Formula & Case & Functional & Remark & Result \\
\hline
low-density a-InGaZnO$_4$ (ρ = 4.75 g/cm³) & O vacancy (charge +1; the missing O was bonded to 3 In; nearest metals In at 2.1 Å, In at 2.3 Å, In at 2.5 Å, Ga at 3.2 Å and Zn at 3.6 Å) & DFT-r2SCAN & not checked against measurements; a learned potential made the glass; it may ionize in a larger cell; this form is never the stable one in HSE06 & standard deviation of the whole ESR pattern from In, Ga and H hyperfine splittings 196.5 mT; standard deviation of the whole ESR pattern from In, Ga and H hyperfine splittings (without the nucleus that adds most) 120.8 mT; participation ratio of the spin (as a share of a cell of about 170 atoms) 0.221 \\
amorphous InZnO_x (In/Zn = 1/3) & O vacancy (charge +1; the missing O was bonded to 4 Zn; nearest metals Zn at 1.7 Å, Zn at 2.0 Å, Zn at 2.4 Å, Zn at 2.5 Å and Zn at 3.4 Å) & HSE06 on r2SCAN geometries & not checked against measurements; a learned potential made the glass; this form is never the stable one in HSE06 & standard deviation of the whole ESR pattern from In, Ga and H hyperfine splittings 17.0 mT; standard deviation of the whole ESR pattern from In, Ga and H hyperfine splittings (without the nucleus that adds most) 9.8 mT; participation ratio of the spin (as a share of a cell of about 150 atoms) 0.065 \\
amorphous InGaZnO_x (In/Ga/Zn molar ratio 1/1/2) & O vacancy holding one H (charge 0; as H on metal; the missing O was bonded to 1 Ga and 3 Zn; nearest metals Zn at 1.8 Å, Ga at 1.8 Å, Zn at 2.9 Å, Zn at 3.4 Å and Zn at 3.4 Å) & DFT-r2SCAN & not checked against measurements; a learned potential made the glass; this form is never the stable one in HSE06 & standard deviation of the whole ESR pattern from In, Ga and H hyperfine splittings 37.3 mT; standard deviation of the whole ESR pattern from In, Ga and H hyperfine splittings (without the nucleus that adds most) 7.1 mT; participation ratio of the spin (as a share of a cell of about 160 atoms) 0.047 \\
amorphous InGaZnO_x (In/Ga/Zn molar ratio 1/3/6) & O vacancy holding one H (charge 0; as H on metal; the missing O was bonded to 1 Ga and 3 Zn; nearest metals Ga at 1.8 Å, Zn at 1.9 Å, Zn at 2.2 Å, Zn at 2.7 Å and Zn at 3.3 Å) & DFT-r2SCAN & not checked against measurements; a learned potential made the glass; this form is never the stable one in HSE06 & standard deviation of the whole ESR pattern from In, Ga and H hyperfine splittings 99.2 mT; standard deviation of the whole ESR pattern from In, Ga and H hyperfine splittings (without the nucleus that adds most) 5.0 mT; participation ratio of the spin (as a share of a cell of about 150 atoms) 0.037 \\
amorphous InGaO_x (In/Ga = 1/5) & O vacancy holding one H (charge 0; as H on metal; the missing O was bonded to 3 Ga; nearest metals Ga at 1.7 Å, Ga at 1.8 Å, Ga at 2.2 Å, Ga at 3.4 Å and Ga at 3.5 Å) & DFT-r2SCAN & not checked against measurements; a learned potential made the glass; it may ionize in a larger cell; this form is never the stable one in HSE06 & standard deviation of the whole ESR pattern from In, Ga and H hyperfine splittings 349.1 mT; standard deviation of the whole ESR pattern from In, Ga and H hyperfine splittings (without the nucleus that adds most) 38.1 mT; participation ratio of the spin (as a share of a cell of about 180 atoms) 0.048 \\
amorphous InGaZnO_x (In/Ga/Zn molar ratio 1/2/1) & O vacancy holding one H (charge 0; as H on metal; the missing O was bonded to 3 In and 1 Ga; nearest metals Ga at 2.2 Å, In at 2.4 Å, In at 2.5 Å, In at 2.6 Å and Zn at 3.1 Å) & HSE06 on r2SCAN geometries & not checked against measurements; a learned potential made the glass; it may ionize in a larger cell; this form is never the stable one in HSE06 & standard deviation of the whole ESR pattern from In, Ga and H hyperfine splittings 779.9 mT; standard deviation of the whole ESR pattern from In, Ga and H hyperfine splittings (without the nucleus that adds most) 28.8 mT; participation ratio of the spin (as a share of a cell of about 170 atoms) 0.027 \\
amorphous In-Ga-Zn oxide (In:Ga:Zn = 5:1:6) & O vacancy (charge +1; the missing O was bonded to 2 In and 1 Ga; nearest metals Ga at 1.6 Å, In at 2.0 Å, Zn at 3.2 Å, Zn at 3.3 Å and In at 3.3 Å) & DFT-r2SCAN & not checked against measurements; a learned potential made the glass; this form is never the stable one in HSE06 & standard deviation of the whole ESR pattern from In, Ga and H hyperfine splittings 145.1 mT; standard deviation of the whole ESR pattern from In, Ga and H hyperfine splittings (without the nucleus that adds most) 25.8 mT; participation ratio of the spin (as a share of a cell of about 160 atoms) 0.061 \\
amorphous InGaZnO_x (In/Ga/Zn molar ratio 2/1/3) & O vacancy (charge +1; the missing O was bonded to 2 In and 2 Zn; nearest metals In at 1.8 Å, Zn at 1.8 Å, Zn at 2.4 Å, In at 2.4 Å and Zn at 3.7 Å) & HSE06 on r2SCAN geometries & not checked against measurements; a learned potential made the glass; it may ionize in a larger cell; this form is never the stable one in HSE06 & standard deviation of the whole ESR pattern from In, Ga and H hyperfine splittings 365.0 mT; standard deviation of the whole ESR pattern from In, Ga and H hyperfine splittings (without the nucleus that adds most) 17.8 mT; participation ratio of the spin (as a share of a cell of about 160 atoms) 0.042 \\
amorphous Ga-Zn oxide (Ga:Zn = 1:2) & O vacancy (charge +1; the missing O was bonded to 1 Ga and 3 Zn; nearest metals Zn at 2.0 Å, Zn at 2.1 Å, Zn at 2.3 Å, Zn at 3.0 Å and Ga at 3.0 Å) & DFT-r2SCAN & not checked against measurements; a learned potential made the glass; this form is never the stable one in HSE06 & standard deviation of the whole ESR pattern from In, Ga and H hyperfine splittings 1.6 mT; standard deviation of the whole ESR pattern from In, Ga and H hyperfine splittings (without the nucleus that adds most) 0.8 mT; participation ratio of the spin (as a share of a cell of about 160 atoms) 0.069 \\
amorphous GaZnO_x (Ga/Zn = 5/1) & O vacancy holding one H (charge 0; as H on metal; the missing O was bonded to 2 Ga and 1 Zn; nearest metals Ga at 1.6 Å, Ga at 1.8 Å, Zn at 2.2 Å, Ga at 2.9 Å and Ga at 3.1 Å) & DFT-r2SCAN & not checked against measurements; a learned potential made the glass; it may ionize in a larger cell; this form is never the stable one in HSE06 & standard deviation of the whole ESR pattern from In, Ga and H hyperfine splittings 121.3 mT; standard deviation of the whole ESR pattern from In, Ga and H hyperfine splittings (without the nucleus that adds most) 11.1 mT; participation ratio of the spin (as a share of a cell of about 170 atoms) 0.030 \\
amorphous In-Ga-Zn oxide (In:Ga:Zn = 1:3:2) & O vacancy (charge +1; the missing O was bonded to 1 In, 1 Ga and 1 Zn; nearest metals Zn at 1.7 Å, Ga at 1.9 Å, In at 2.6 Å, Ga at 3.0 Å and Ga at 3.0 Å) & LAK on r2SCAN geometries & not checked against measurements; a learned potential made the glass; this form is never the stable one in HSE06 & standard deviation of the whole ESR pattern from In, Ga and H hyperfine splittings 70.0 mT; standard deviation of the whole ESR pattern from In, Ga and H hyperfine splittings (without the nucleus that adds most) 8.9 mT; participation ratio of the spin (as a share of a cell of about 170 atoms) 0.045 \\
amorphous InGaZnO_x (In/Ga/Zn molar ratio 3/1/2) & interstitial H (charge 0; as H on metal; nearest metals Zn at 1.7 Å, Zn at 1.9 Å, In at 2.7 Å, Ga at 3.1 Å and In at 3.3 Å) & DFT-r2SCAN & not checked against measurements; a learned potential made the glass; the structure isn't a minimum in HSE06; this form is never the stable one in HSE06 & standard deviation of the whole ESR pattern from In, Ga and H hyperfine splittings 16.0 mT; standard deviation of the whole ESR pattern from In, Ga and H hyperfine splittings (without the nucleus that adds most) 6.2 mT; participation ratio of the spin (as a share of a cell of about 170 atoms) 0.037 \\